First-principles data

Within LDA, trigonal Co9NbTa2 (space group P-3m1, No. 164) (under uniaxial strain of -1.5% in the [11-20] direction) is found to have a density of states within about 0.4 eV of the Fermi level of 1.144 states/eV per atom. Within PBE+D3(BJ), orthorhombic VSn3S8 (space group Pmm2, No. 25) is found to have a density of states within about 0.4 eV of the Fermi level of 0.362 states/eV per atom, a spin polarisation near the Fermi level of 5.35 % and a largest spin moment on one atom of 0.776 μB. orthorhombic VTi2WO8 (space group Cmm2, No. 35) was studied in r²SCAN, where its density of states within about 0.4 eV of the Fermi level equals 0.305 states/eV per atom, its spin polarisation near the Fermi level equals 73.74 % and its largest spin moment on one atom equals 1.899 μB. monoclinic Ge2Si5C5 (space group Cm, No. 8) (at a pressure of 4 GPa) was studied in MS2 (remark: doubtful: the cells may differ in a second way, such as a distortion that only some of them made, so their differences needn't come from the stated change), where its density of states within about 0.4 eV of the Fermi level equals 0.242 states/eV per atom. orthorhombic Sn4InAgAu2 (space group Pmn2_1, No. 31) (at a pressure of 0.5 GPa) was studied in PBEsol+SOC, where its density of states within about 0.4 eV of the Fermi level equals 0.430 states/eV per atom. Within GGA-PBE, TiMo2C3 (space group P-6m2) (+1.5% biaxial strain in the (0001) plane) is found to have a density of states within about 0.4 eV of the Fermi level of 0.456 states/eV per atom, an energy relative to the unstrained cell of 8.472 meV/atom and a mean in-plane stress, positive in tension of 8.994 GPa. Within SCAN, CoAuSe4 (space group P21/c) (+2% biaxial strain in the (001) plane) is found to have a density of states within about 0.4 eV of the Fermi level of 0.476 states/eV per atom. monoclinic Ti6CN5 (space group P2/m, No. 10) (under uniaxial strain of +3% in the [010] direction) was studied in LAK (remark: doubtful: the average over energy may be far from the value at the Fermi level itself, and can even change the other way), where its density of states within about 0.4 eV of the Fermi level equals 0.387 states/eV per atom.